Crystal, Symmetry, Case, Method, Remark, Result
Nb3W4Mo4, C2/m, -, DFT-PBEsol, without LO-TO splitting, top zone-centre optical mode 257 cm-1
ordered GeS0.375Se0.625, P1, "neutral Ge monovacancy (site 1 of 6), vs. pure elements, 32 atoms/cell", r2SCAN+rVV10, -, ΔE_f 1.47 eV
La4Y4BiSb3, I4mm, -, DFT (r2SCAN), -, bulk modulus B_0 59 GPa
MgCdZn4S6, Cm, -, DFT-PBEsol, -, CBM effective mass 0.18 m₀
ordered MoS1.5Te0.5, P2/m, -, HSEsol, -, calculated largest spacing between adjacent energy levels near the Fermi level 0.931 eV; calculated occupied-unoccupied gap 0.931 eV
Al2BAs3, -, "(010)-oriented film, about 11 Å thick, orientation given in the ordered crystal's axes, with phosphorus in place of the outermost arsenic", hybrid DFT (HSE06), -, ionization potential 5.10 eV
ordered Mg0.5Cd0.5Se, R-3m, "(11-20)-oriented surface, 7.9-Å-thick slab", HSEsol, -, calculated minimum direct band gap 1.355 eV
Ti4CuGaN2, P-6m2, "neutral Ga-on-N antisite defect, vs. pure elements, 32 atoms/cell", DFT (LDA), doubtful: it includes the strain energy of another functional's geometry, ΔE_f 7.42 eV
Sr2BiSbV2O10, P1, -, hybrid DFT (HSE06), -, calculated bandgap energy 3.73 eV
LaFe5Al7, C2, "Co substitutional on Fe (next to 7 Al and 3 Fe), 1 in every 10 substituted", DFT (r2SCAN), -, DOS near E_F (about ±0.4 eV) 0.492 states/eV per atom; near-E_F spin polarization -33.75 %; total spin moment per cell 21.66 Bohr magnetons; largest local spin magnetic moment μ_spin 2.804 Bohr magnetons
Sc7NiBr12, R-3, "neutral Sc monovacancy (next to 6 Br), vs. pure elements, 40 atoms/cell", PET-OMat-S (machine-learned potential), -, ΔE_f 0.65 eV
PbAtI, Cm, -, r2SCAN+rVV10, -, mean interatomic distance between astatine and its 3 nearest neighbouring atoms 3.305 Å; mean interatomic distance between iodine and its 3 nearest neighbouring atoms 3.244 Å
RbCoBiCl6, P312, "(11-20)-oriented surface, 13.4-Å-thick slab", DFT (LDA), doubtful: it includes the strain energy of another functional's geometry, specific surface energy 0.28 J/m²
K2ScBiTe4, P2/m, "Se substitutional on Te (next to 2 Bi, 3 K and 1 Sc), 1 in every 16 substituted", DFT (r2SCAN), -, substitution energy -0.45 eV
Y5Ge4, C2/m, -, DFT (r2SCAN), -, enthalpy of formation -0.91 eV/atom
BaNi2Si, Pmmn, "(100)-oriented surface, 8.0-Å-thick slab", hybrid DFT (HSE06), -, calculated bandgap energy 0.00 eV
WMo2CrN4, P-6m2, "(11-20)-oriented surface, 5.6-Å-thick slab", DFT (r2SCAN), -, average nearest-neighbor distance ⟨d_NN⟩ 2.008 Å; geometric slab thickness excluding atomic radii 4.117 Å; shortest interatomic distance d_min 1.923 Å
CuZn2P2O8, P-1, "(001)-oriented surface, 18.4-Å-thick slab", hybrid DFT (HSE06), -, specific surface energy 0.28 J/m²
Li4CuNCl2, Immm, -, DFT (LDA), -, enthalpy of formation -1.27 eV/atom
Pd6AgBi, P4/mmm, "neutral Bi self-interstitial, 32-atom simulation cell", r2SCAN+SOC, -, DOS near E_F (about ±0.4 eV) 0.534 states/eV per atom
ordered ZnGe0.5Si0.5P2, I-4, "Sn substitutional on Si, 1 in every 4 substituted", DFT (LDA), doubtful: it includes the strain energy of another functional's geometry, substitution energy 0.84 eV
Hf3Zr3C4N2, P-3m1, "B substituting for N, 1 in 6", vdW-DF3-opt2, -, DOS near E_F (about ±0.4 eV) 0.183 states/eV per atom
BaIr2BAs, I4mm, "(100)-oriented surface, 7.9-Å-thick slab", DFT (r2SCAN), -, DOS near E_F (about ±0.2 eV) 0.431 states/eV per atom
Ti3Co5Al2, P4/mmm, "(110) surface, 6.2 Å film", DFT (r2SCAN), doubtful, calculated bandgap energy 0.00 eV